DFT results

Q: What does hybrid DFT (HSE06) give for a complex of a substitutional nitrogen impurity at the oxygen site and the hydrogen interstitial in HfO₂ (Pca2₁) (charge +1, spin 1/2, on the O site with 3 Hf at a mean 2.10 Å, about C1 symmetry, nucleus: Hf with 6 O at 2.05 to 2.20 Å, 1 N at 2.13 Å and 1 H at 2.56 Å, 2.13 Å from the atom with the most spin) (remark: this charge is never the stable one; the electron may be partly the host's own; the isotropic part lacks core polarization)?
A: The ¹⁷⁷Hf principal hyperfine coupling constant (smallest in magnitude) is -14.5 MHz, the principal component of A(¹⁷⁷Hf) with the second-largest magnitude is -18.2 MHz and the ¹⁷⁷Hf HFC principal value Aii (greatest in magnitude) is -19.9 MHz.